{"compound": "amorphous In₀.₆₄Zn₀.₂₄Ga₀.₁₂Ox", "method": "r²SCAN", "remark": "a learned potential made the glass", "DC dielectric constant": 16.1}
{"compound": "amorphous Ta₀.₄₇Hf₀.₃Ti₀.₁₂Zr₀.₁₁O₂.₂₃", "method": "r2SCAN with HSE06's shift", "remark": "a learned potential made the glass", "computed E_g (Tauc) [eV]": 4.57, "n (λ = 633 nm)": 2.101}
{"compound": "amorphous Hf₀.₆Si₀.₃₂Ti₀.₀₈O₂", "method": "r2SCAN+rVV10", "remark": "a learned potential made the glass", "density (d) [g/cm^3]": 6.675, "Young's modulus [GPa]": 117, "mean number of nearest neighbours around a cation": 5.48, "mean bond distance [Å]": 1.978, "formation energy per atom (E_form) [eV atom⁻¹]": -3.42}
{"compound": "amorphous Co₀.₅₁Fe₀.₃₁B₀.₁₂Si₀.₀₆", "method": "r²SCAN", "remark": "a learned potential made the glass", "density (d) [g/cm^3]": 7.875, "mean coordination": 12.4, "mean bond distance [Å]": 2.479, "formation energy per atom (E_form) [eV atom⁻¹]": -0.0134}
{"compound": "amorphous Hf₀.₄₅Ti₀.₃₇Al₀.₁₈O₁.₉₁", "method": "r²SCAN", "remark": "a learned potential made the glass", "DC dielectric constant": 18.8}
{"compound": "amorphous In₀.₅Zn₀.₄₄Zr₀.₀₆O₁.₃₁", "method": "r2SCAN+rVV10", "remark": "a learned potential made the glass", "density (d) [g/cm^3]": 6.338, "Young's modulus [GPa]": 104, "mean number of nearest neighbours around a cation": 5.05, "mean bond distance [Å]": 2.097, "formation energy per atom (E_form) [eV atom⁻¹]": -1.82}
{"compound": "amorphous Zn₀.₅₄Ga₀.₄Sn₀.₀₆O₁.₂₆", "method": "r²SCAN", "remark": "a learned potential made the glass", "DC dielectric constant": 12.5}
{"compound": "amorphous Al40Hf36Nb24 oxide", "method": "r2SCAN+rVV10", "remark": "a learned potential made the glass", "density (d) [g/cm^3]": 6.035, "Young's modulus [GPa]": 132, "mean number of nearest neighbours around a cation": 5.57, "mean bond distance [Å]": 1.977, "formation energy per atom (E_form) [eV atom⁻¹]": -3.30}
{"compound": "amorphous Hf₀.₈₆Lu₀.₁₄O₁.₉₃", "method": "r²SCAN", "remark": "a learned potential made the glass", "DC dielectric constant": 17.9}
{"compound": "amorphous B-N (20 at.% N, balance B, 1.775 g/cc)", "method": "r2SCAN+rVV10", "remark": "a learned potential made the glass", "Young's modulus [GPa]": 144, "mean coordination": 4.28, "mean bond distance [Å]": 1.666, "formation energy per atom (E_form) [eV atom⁻¹]": -0.106, "hydrostatic stress (compression positive) [GPa]": -2.1}
{"compound": "amorphous Zr57La32Al11 oxide", "method": "r2SCAN+rVV10", "remark": "a learned potential made the glass", "density (d) [g/cm^3]": 5.594, "Young's modulus [GPa]": 116, "mean number of nearest neighbours around a cation": 6.42, "mean bond distance [Å]": 2.241, "formation energy per atom (E_form) [eV atom⁻¹]": -3.67}
{"compound": "amorphous Zn71Ga29 oxide", "method": "r²SCAN", "remark": "a learned potential made the glass", "DC dielectric constant": 12.2}
{"compound": "amorphous Si₀.₅₃Y₀.₃La₀.₁₇O₁.₇₇", "method": "r2SCAN+rVV10", "remark": "a learned potential made the glass", "density (d) [g/cm^3]": 4.061, "Young's modulus [GPa]": 81.5, "mean number of nearest neighbours around a cation": 5.27, "mean bond distance [Å]": 2.082, "formation energy per atom (E_form) [eV atom⁻¹]": -3.40}
{"compound": "amorphous Ge₀.₇Zn₀.₃O₁.₇", "method": "r2SCAN with HSE06's shift", "remark": "a learned potential made the glass", "computed E_g (Tauc) [eV]": 3.75, "n (λ = 633 nm)": 1.783}
{"compound": "amorphous Te₀.₆₉Si₀.₃₁", "method": "r2SCAN with HSE06's shift", "remark": "a learned potential made the glass; this method failed a lab check: Tauc gap, between like materials", "computed E_g (Tauc) [eV]": 1.17}
{"compound": "amorphous Ga₀.₄₉Zn₀.₂₉In₀.₂₂Ox", "method": "r2SCAN with HSE06's shift", "remark": "a learned potential made the glass", "n (λ = 633 nm)": 1.992}
{"compound": "amorphous As46Ga9S37.4Se7.7", "method": "r2SCAN+D3", "remark": "a learned potential made the glass", "formation energy per atom (ΔE_f) [eV atom⁻¹]": -0.143}
{"compound": "amorphous silicon-carbon-hydrogen (46 at.% Si, 47 at.% C and 7 at.% H, 2.672 g/cc)", "method": "r²SCAN", "remark": "a learned potential made the glass", "DC dielectric constant": 11.4}
{"compound": "amorphous Sn68Ga21Zn11 oxide", "method": "r2SCAN+rVV10", "remark": "a learned potential made the glass", "density (d) [g/cm^3]": 6.375, "Young's modulus [GPa]": 130, "mean number of nearest neighbours around a cation": 5.51, "mean bond distance [Å]": 2.035, "formation energy per atom (E_form) [eV atom⁻¹]": -1.77}
{"compound": "amorphous Ta₀.₅La₀.₂₄Zr₀.₁₉Te₀.₀₇O₂.₁₃", "method": "r²SCAN", "remark": "a learned potential made the glass", "DC dielectric constant": 20.8}
{"compound": "amorphous Sb₀.₄₉S₀.₄₁Se₀.₁", "method": "r²SCAN", "remark": "a learned potential made the glass", "DC dielectric constant": 26.1}
{"compound": "amorphous silicon aluminum oxynitride (Al/(Si+Al) = 0.21, N/(N+O) = 0.51)", "method": "r2SCAN with HSE06's shift", "remark": "a learned potential made the glass", "computed E_g (Tauc) [eV]": 5.34, "n (λ = 633 nm)": 1.800}
{"compound": "amorphous Te₀.₅₃Se₀.₃₃Si₀.₁₄", "method": "r²SCAN", "remark": "a learned potential made the glass", "DC dielectric constant": 15.5}
{"compound": "amorphous S₀.₆₄Ge₀.₁₉Te₀.₁₇", "method": "r2SCAN with HSE06's shift", "remark": "a learned potential made the glass", "n (λ = 1550 nm)": 2.450}